Formula & Space group & System & Method & Remark & WF [eV] \\
\hline
PtZn₃ & Pmmn & (100) face, 6.5 Å thick film & OFR2 & doubtful & 4.6 \\
V3C & Pnma & (010) surface, 13.1 Å film & r2SCAN+rVV10 & - & 4.1 \\